rhombohedral Sn2Ge3SeTe4(11-20) surface (R3m), thickness t = 6.5 Å
functional: DFT (PBEsol)
remark: doubtful: the cell's symmetry or starting geometry may have kept it from a lower structure
electron affinity: 4.3 eV

CuInS2, (010) film, about 8 Å thick (on the ordered crystal's own axes), with Se for the outermost S
functional: DFT (PBEsol)
electron affinity: 4.4 eV

monoclinic K2MgGeS4(100) surface (C2), thickness t = 10.6 Å
functional: rMS-RPBEl
electron affinity: 2.7 eV

NiAs-type magnesium selenide(10-10) surface (P63/mmc), thickness t = 10.0 Å
functional: hybrid DFT (HSE06)
electron affinity: 3.7 eV

orthorhombic BaCaO2(010) surface (Pnma), thickness t = 7.3 Å
functional: r2SCAN+rVV10
electron affinity: 1.1 eV

monoclinic Ba2CN2Br2(010) surface (C2/m), thickness t = 4.6 Å
functional: hybrid DFT (HSE06)
electron affinity: 1.7 eV

Sr2SiF8 (C2/m), (001) surface, 13.1 Å film
functional: hybrid DFT (HSE06)
electron affinity: 0.5 eV

trigonal Pd3V2S8 (P-3m1), isolated sheet, 3-layer-thick film
functional: r2SCAN+D3(BJ)-ATM
electron affinity: 5.5 eV

orthorhombic Lu2TlF7(100) surface (Cmmm), thickness t = 10.3 Å
functional: DFT (r2SCAN)
electron affinity: 2.3 eV

USb2O6 (C2/m), sheet, 2 layers
functional: HSE06+D3(BJ)
electron affinity: 3.4 eV

orthorhombic Ca2SnO4 (calcium orthostannate) (Pbam), (100) slab, thickness t = 11.5 Å
functional: optB88-vdW
electron affinity: 3.9 eV

Ge3SSeTe (Cm), (010) surface, 4.0 Å film
functional: DFT (PBEsol)
electron affinity: 4.0 eV